With ωB97M-V/SMD//B3LYP-D4, we obtain for the aqueous cleavage of the W-O bond of WO2(OH)-OWO2OH (a cluster model of WO3) by oxalic acid (3 further explicit waters, etchant at 1 mol/L, a path on which the metal first binds the new group) (remark: this method missed its lab check; includes the metal's uptake of water; the metal may hold too few waters; forms with a further bridge, which can be much lower, were left out) an electronic energy of the reactant complex relative to the separated reactants of -110.6 kJ/mol, an electronic energy of the first transition state relative to the separated reactants (W-O forms) of -94.7 kJ/mol, an electronic energy of the first intermediate relative to the separated reactants (with the bond whole and a new group other than water on the metal) of -114.7 kJ/mol, an electronic energy of the second intermediate relative to the separated reactants (with the bond whole and a new group other than water on the metal) of -148.3 kJ/mol, an electronic energy of the third transition state relative to the separated reactants (W-O breaks) of -108.7 kJ/mol and an electronic energy of the product complex relative to the separated reactants of -123.7 kJ/mol.
With ωB97M-V/SMD//B3LYP-D4, we obtain for the aqueous cleavage of the Si-O bond of Si(OH)3-OGe(OH)3 (a cluster model of SiGe's oxide) by F⁻ with NH4⁺ (3 further explicit waters, etchant at 1 mol/L, its parts already together, associative path) (remark: this method missed its lab check) an electronic energy of the reactant complex relative to the separated reactants of -77.3 kJ/mol, an electronic energy of the first transition state relative to the separated reactants (Si-F forms) of -50.5 kJ/mol, an electronic energy of the intermediate relative to the separated reactants (adduct) of -76.3 kJ/mol, an electronic energy of the second transition state relative to the separated reactants (Si-O breaks) of -30.1 kJ/mol and an electronic energy of the product complex relative to the separated reactants of -58.6 kJ/mol.
Calculations on the aqueous-phase reaction of OH⁻ with Si(SiH3)2(OH)-SiH3 (Si cluster model) that breaks the Si-Si bond (associative attack at 1 molar etchant, with 4 more water molecules included explicitly) with ωB97M-V/SMD//B3LYP-D4 (remark: this method missed its lab check) yield an electronic energy of the reactant complex relative to the separated reactants of -81.0 kJ/mol, an electronic energy of the first transition state relative to the separated reactants (Si-O forms and H transfer) of -30.0 kJ/mol, an electronic energy of the first intermediate relative to the separated reactants (adduct) of -67.7 kJ/mol, an electronic energy of the second transition state relative to the separated reactants (Si-Si breaks) of -40.5 kJ/mol, an electronic energy of the second intermediate relative to the separated reactants (with the bond broken and a new group on the center) of -65.0 kJ/mol and an electronic energy of the third transition state relative to the separated reactants (H transfer) of -51.2 kJ/mol.
Calculations on HF2⁻-mediated Hf–O bond scission in the HfO2 model cluster Hf(OH)3-OHf(OH)3 in water (microsolvated by 6 extra waters, 1 mol/L etchant, metal binds the entering ligand first) with ωB97M-V/SMD//B3LYP-D4 (remark: this method missed its lab check; includes the metal's uptake of water; the metal may hold too few waters; forms with a further bridge, which can be much lower, were left out) yield an electronic energy of the reactant complex relative to the separated reactants of -220.3 kJ/mol, an electronic energy of the first transition state relative to the separated reactants (Hf-F forms) of -199.8 kJ/mol, an electronic energy of the first intermediate relative to the separated reactants (with the bond whole and a new group other than water on the metal) of -241.9 kJ/mol, an electronic energy of the second transition state relative to the separated reactants (Hf-F forms) of -219.8 kJ/mol, an electronic energy of the second intermediate relative to the separated reactants (with the bond whole and a new group other than water on the metal) of -273.2 kJ/mol and an electronic energy of the third transition state relative to the separated reactants (Hf-O breaks) of -213.3 kJ/mol.
Calculations on the aqueous cleavage of the Si-O bond of SiH2(SiH3)-OH (a cluster model of silicon) by water (helped by H3PO4) (associative attack at 1 molar etchant, with 3 more water molecules included explicitly) with ωB97M-V/SMD//B3LYP-D4 (remark: this method missed its lab check) yield an electronic energy of the reactant complex relative to the separated reactants of -31.5 kJ/mol, an electronic energy of the first transition state relative to the separated reactants (Si-O forms and H transfer) of 0.9 kJ/mol, an electronic energy of the intermediate relative to the separated reactants (adduct) of -0.6 kJ/mol, an electronic energy of the second transition state relative to the separated reactants (Si-O breaks and H transfer) of 11.6 kJ/mol and an electronic energy of the product complex relative to the separated reactants of -34.9 kJ/mol.
Calculations on the aqueous cleavage of the Ge-Si bond of GeH2-Si on an edge of a ten-atom cage cut from silicon and capped with H, as on a (100) face, with Si elsewhere (a cluster model of SiGe) by OH⁻ (1 M etchant, +3 explicit H2O, direct reaction, no adduct formed) with ωB97M-V/SMD//B3LYP-D4 (remark: this method missed its lab check) yield an electronic energy of the reactant complex relative to the separated reactants of -25.7 kJ/mol, an electronic energy of the intermediate relative to the separated reactants (with the bond broken and a new group on the center) of 16.4 kJ/mol, an electronic energy of the second transition state relative to the separated reactants (H transfer) of 64.0 kJ/mol and an electronic energy of the product complex relative to the separated reactants of -5.3 kJ/mol.
With ωB97M-V/SMD//B3LYP-D4, we obtain for the aqueous cleavage of the Si-N bond of SiCl(OH)2-NHSiH3 (a cluster model of nitride with leftover Cl) by two HF (extra explicit H2O: 3, etchant: 1 mol/L, preassociated, mechanism: associative) (remark: this method missed its lab check) an electronic energy of the reactant complex relative to the separated reactants of -34.9 kJ/mol, an electronic energy of the first transition state relative to the separated reactants (Si-F forms and 2 H transfers) of -22.4 kJ/mol, an electronic energy of the first intermediate relative to the separated reactants (adduct) of -61.4 kJ/mol, an electronic energy of the second transition state relative to the separated reactants (H transfer) of -47.4 kJ/mol, an electronic energy of the second intermediate relative to the separated reactants (adduct) of -90.7 kJ/mol and an electronic energy of the third transition state relative to the separated reactants (Si-N breaks) of -63.4 kJ/mol.
Calculations on the Si-C bond-breaking step in wet etching of low-k SiCOH (modeled by the Si(OH)3-CH3 cluster) by HF in water (associative attack at 1 molar etchant, with 6 more water molecules included explicitly) with ωB97M-V/SMD//B3LYP-D4 (remark: this method missed its lab check) yield an electronic energy of the reactant complex relative to the separated reactants of -55.0 kJ/mol, an electronic energy of the first transition state relative to the separated reactants (Si-F forms and H transfer) of 5.0 kJ/mol, an electronic energy of the intermediate relative to the separated reactants (adduct) of -46.8 kJ/mol, an electronic energy of the second transition state relative to the separated reactants (Si-C breaks and 3 H transfers) of 100.6 kJ/mol and an electronic energy of the product complex relative to the separated reactants of -148.9 kJ/mol.
Calculations on Si–N bond cleavage in Si(OH)3-NHSi(NH2)3 (silicon nitride cluster model) via acid hydrolysis with aqueous H3O⁺ (associative attack at 1 molar etchant, with 3 more water molecules included explicitly) with ωB97M-V/SMD//B3LYP-D4 (remark: this method missed its lab check) yield an electronic energy of the reactant complex relative to the separated reactants of -100.0 kJ/mol, an electronic energy of the first transition state relative to the separated reactants (Si-O forms) of -48.5 kJ/mol, an electronic energy of the first intermediate relative to the separated reactants (adduct) of -62.5 kJ/mol, an electronic energy of the second transition state relative to the separated reactants (H transfer) of -54.8 kJ/mol, an electronic energy of the second intermediate relative to the separated reactants (adduct) of -89.3 kJ/mol and an electronic energy of the third transition state relative to the separated reactants (Si-N breaks) of -83.2 kJ/mol.
With ωB97M-V/SMD//B3LYP-D4, we obtain for the aqueous GaCl2(H2O)-OGa(OH)2(H2O) + HF + H3O⁺ reaction (Ga–O cleavage, Ga2O3 cluster model) (1 M pre-complexed etchant, +3 explicit H2O, new metal-ligand bond forms first) (remark: this method missed its lab check; includes the metal's uptake of water; the metal may hold too few waters; forms with a further bridge, which can be much lower, were left out) an electronic energy of the reactant complex relative to the separated reactants of -147.3 kJ/mol, an electronic energy of the first transition state relative to the separated reactants (Ga-F forms) of -127.1 kJ/mol, an electronic energy of the intermediate relative to the separated reactants (with the bond whole and a new group other than water on the metal) of -138.9 kJ/mol and an electronic energy of the product complex relative to the separated reactants of -134.5 kJ/mol.
With ωB97M-V/SMD//B3LYP-D4, we obtain for HF2⁻-induced Si-H bond rupture in the Si(GeH3)3-H cluster of SiGe, with NH4⁺, in water (extra explicit H2O: 3, etchant: 1 mol/L, preassociated, mechanism: associative) (remark: this method missed its lab check) an electronic energy of the reactant complex relative to the separated reactants of -32.3 kJ/mol, an electronic energy of the intermediate relative to the separated reactants (adduct) of 11.4 kJ/mol, an electronic energy of the second transition state relative to the separated reactants (Si-H breaks and H transfer) of 39.8 kJ/mol and an electronic energy of the product complex relative to the separated reactants of -69.0 kJ/mol.
With ωB97M-V/SMD//B3LYP-D4, we obtain for the water-induced splitting of the Si–N linkage of SiF3-N(SiH3)2 (a molecular model of silicon nitride) in aqueous media (1 extra explicit H2O, pure water, associative mechanism) (remark: this method missed its lab check) an electronic energy of the reactant complex relative to the separated reactants of -18.8 kJ/mol, an electronic energy of the first intermediate relative to the separated reactants (adduct) of -32.7 kJ/mol, an electronic energy of the second transition state relative to the separated reactants (2 H transfers) of 6.2 kJ/mol, an electronic energy of the second intermediate relative to the separated reactants (adduct) of -49.1 kJ/mol, an electronic energy of the third transition state relative to the separated reactants (Si-N breaks) of -41.4 kJ/mol and an electronic energy of the product complex relative to the separated reactants of -72.8 kJ/mol.
With ωB97M-V/SMD//B3LYP-D4, we obtain for Sn–O bond cleavage in SnF3-OSn(OH)3 (a cluster model of SnO2) by HCl in aqueous solution (1 M pre-complexed etchant, +3 explicit H2O, new metal-ligand bond forms first) (remark: this method missed its lab check; includes the metal's uptake of water; the metal may hold too few waters; forms with a further bridge, which can be much lower, were left out) an electronic energy of the reactant complex relative to the separated reactants of -226.5 kJ/mol, an electronic energy of the first transition state relative to the separated reactants (Sn-Cl forms) of -195.0 kJ/mol, an electronic energy of the intermediate relative to the separated reactants (with the bond whole and a new group other than water on the metal) of -281.5 kJ/mol, an electronic energy of the second transition state relative to the separated reactants (Sn-O breaks) of -216.3 kJ/mol and an electronic energy of the product complex relative to the separated reactants of -244.8 kJ/mol.
With ωB97M-V/SMD//B3LYP-D4, we obtain for acid hydrolysis of the V–O bond in the V2O5 cluster model VO(OH)2-OVO(OH)2 by aqueous H3O⁺ (1 M etchant, +3 explicit H2O, hydrolytic cleavage) (remark: this method missed its lab check; includes the metal's uptake of water; the metal may hold too few waters; forms with a further bridge, which can be much lower, were left out) an electronic energy of the reactant complex relative to the separated reactants of -45.4 kJ/mol, an electronic energy of the transition state relative to the separated reactants (V-O breaks) of -15.9 kJ/mol and an electronic energy of the product complex relative to the separated reactants of -28.6 kJ/mol.
Calculations on the cleavage of the Si–N bond in the oxynitride cluster model Si(OSiH3)3–NHSiH3 of silicon oxynitride by F⁻ and NH4⁺ in water (extra explicit H2O: 3, etchant: 1 mol/L, preassociated, mechanism: associative) with ωB97M-V/SMD//B3LYP-D4 (remark: this method missed its lab check) yield an electronic energy of the reactant complex relative to the separated reactants of -35.0 kJ/mol, an electronic energy of the first transition state relative to the separated reactants (Si-F forms) of -38.0 kJ/mol, an electronic energy of the first intermediate relative to the separated reactants (adduct) of -62.3 kJ/mol, an electronic energy of the second transition state relative to the separated reactants (H transfer) of -18.9 kJ/mol, an electronic energy of the second intermediate relative to the separated reactants (adduct) of -46.7 kJ/mol and an electronic energy of the third transition state relative to the separated reactants (Si-N breaks) of -19.8 kJ/mol.
Calculations on acid hydrolysis of the Al–N bond in the AlN cluster model AlCl2(H2O)-NHAl(OH)2(H2O) by aqueous H3O⁺ (1 M etchant, +3 explicit H2O, hydrolytic cleavage) with ωB97M-V/SMD//B3LYP-D4 (remark: this method missed its lab check; includes the metal's uptake of water; the metal may hold too few waters; forms with a further bridge, which can be much lower, were left out) yield an electronic energy of the reactant complex relative to the separated reactants of -105.8 kJ/mol, an electronic energy of the transition state relative to the separated reactants (Al-N breaks) of -54.3 kJ/mol and an electronic energy of the product complex relative to the separated reactants of -175.8 kJ/mol.
With ωB97M-V/SMD//B3LYP-D4, we obtain for Si-H bond oxidation by H2O2 together with HCl in water, with the Si(OSiH3)(SiH3)2-H cluster representing silicon's native oxide (3 additional explicit water molecules, 1 M preassociated etchant, stepwise oxidation) (remark: this method missed its lab check) an electronic energy of the reactant complex relative to the separated reactants of -24.6 kJ/mol, an electronic energy of the first transition state relative to the separated reactants (Si-O forms and 2 H transfers) of 46.9 kJ/mol, an electronic energy of the intermediate relative to the separated reactants (adduct) of 46.7 kJ/mol, an electronic energy of the second transition state relative to the separated reactants (H-O forms, Si-H breaks, O-O breaks and H transfer) of 71.3 kJ/mol and an electronic energy of the product complex relative to the separated reactants of -491.9 kJ/mol.
Calculations on Ta–O bond cleavage in TaO(OH)2-OTaO(OH)2 (a cluster model of Ta2O5) by HF in aqueous solution (microsolvated by 3 extra waters, 1 mol/L etchant, metal binds the entering ligand first) with ωB97M-V/SMD//B3LYP-D4 (remark: this method missed its lab check; includes the metal's uptake of water; the metal may hold too few waters; forms with a further bridge, which can be much lower, were left out) yield an electronic energy of the reactant complex relative to the separated reactants of -128.3 kJ/mol, an electronic energy of the first transition state relative to the separated reactants (Ta-F forms) of -125.9 kJ/mol, an electronic energy of the second transition state relative to the separated reactants (H transfer) of -118.9 kJ/mol and an electronic energy of the third transition state relative to the separated reactants (Ta-O breaks and H transfer) of -137.0 kJ/mol.
With ωB97M-V/SMD//B3LYP-D4, we obtain for the Si-Si bond oxidation of SiF3-Si(GeH3)3 (SiGe cluster model) by HO2⁻ in aqueous solution (with 3 extra water molecules treated explicitly, 1 mol L⁻¹ etchant, oxidation via a multistep mechanism) (remark: this method missed its lab check) an electronic energy of the reactant complex relative to the separated reactants of -33.7 kJ/mol, an electronic energy of the intermediate relative to the separated reactants (adduct) of -123.1 kJ/mol, an electronic energy of the second transition state relative to the separated reactants (Si-O forms, Si-Si breaks, O-O breaks and H transfer) of -81.2 kJ/mol and an electronic energy of the product complex relative to the separated reactants of -653.1 kJ/mol.
Calculations on the aqueous oxidation of the Ge-Ge bond of Ge(GeH3)(OH)2-GeH3 (a cluster model of germanium) by Br2 (3 further explicit waters, etchant at 1 mol/L, one-step oxidation) with ωB97M-V/SMD//B3LYP-D4 (remark: this method missed its lab check) yield an electronic energy of the reactant complex relative to the separated reactants of -40.8 kJ/mol, an electronic energy of the transition state relative to the separated reactants (2 Ge-Br bonds form, Ge-Ge breaks and Br-Br breaks) of 20.9 kJ/mol and an electronic energy of the product complex relative to the separated reactants of -305.9 kJ/mol.
Calculations on aqueous-phase rupture of the Nb–N linkage in NbO(OH)2-NHNbO(OH)2, a molecular model of surface-oxidised niobium nitride, by HF together with H3O⁺ (1 M pre-complexed etchant, +3 explicit H2O, new metal-ligand bond forms first) with ωB97M-V/SMD//B3LYP-D4 (remark: this method missed its lab check; includes the metal's uptake of water; the metal may hold too few waters; forms with a further bridge, which can be much lower, were left out) yield an electronic energy of the reactant complex relative to the separated reactants of -183.8 kJ/mol, an electronic energy of the first transition state relative to the separated reactants (Nb-F forms and H transfer) of -167.5 kJ/mol and an electronic energy of the second transition state relative to the separated reactants (Nb-N breaks) of -188.1 kJ/mol.
With ωB97M-V/SMD//B3LYP-D4, we obtain for the Sc-N bond-breaking step in wet etching of ScN (modeled by the ScCl2(H2O)-NHSc(OH)2(H2O) cluster) by liquid water (3 extra explicit H2O, pure water, hydrolysis reaction) (remark: this method missed its lab check; includes the metal's uptake of water; the metal may hold too few waters; forms with a further bridge, which can be much lower, were left out) an electronic energy of the reactant complex relative to the separated reactants of -165.3 kJ/mol, an electronic energy of the transition state relative to the separated reactants (Sc-N breaks and H transfer) of -94.0 kJ/mol and an electronic energy of the product complex relative to the separated reactants of -212.4 kJ/mol.
Calculations on the Si-O bond-breaking step in wet etching of SiO2 (modeled by the Si(OSiH3)(OH)2-OSiH3 cluster) by liquid water (microsolvated by 4 additional waters, in pure water, associative channel) with ωB97M-V/SMD//B3LYP-D4 (remark: this method missed its lab check) yield an electronic energy of the reactant complex relative to the separated reactants of -48.9 kJ/mol, an electronic energy of the first transition state relative to the separated reactants (Si-O forms) of -14.1 kJ/mol, an electronic energy of the first intermediate relative to the separated reactants (adduct) of -16.7 kJ/mol, an electronic energy of the second transition state relative to the separated reactants (2 H transfers) of 9.9 kJ/mol, an electronic energy of the second intermediate relative to the separated reactants (adduct) of -1.4 kJ/mol and an electronic energy of the third transition state relative to the separated reactants (H transfer) of 5.3 kJ/mol.
Calculations on Si-N bond scission by aqueous H3PO4 in Si(NH2)2(OH)-NHSiH3 (a model cluster for Si3N4) (associative attack at 1 molar etchant, with 4 more water molecules included explicitly) with ωB97M-V/SMD//B3LYP-D4 (remark: this method missed its lab check) yield an electronic energy of the reactant complex relative to the separated reactants of -72.8 kJ/mol, an electronic energy of the first intermediate relative to the separated reactants (adduct) of -121.3 kJ/mol, an electronic energy of the second transition state relative to the separated reactants (3 H transfers) of -92.2 kJ/mol, an electronic energy of the second intermediate relative to the separated reactants (adduct) of -145.4 kJ/mol, an electronic energy of the third transition state relative to the separated reactants (Si-O forms) of -114.6 kJ/mol and an electronic energy of the third intermediate relative to the separated reactants (adduct) of -123.5 kJ/mol.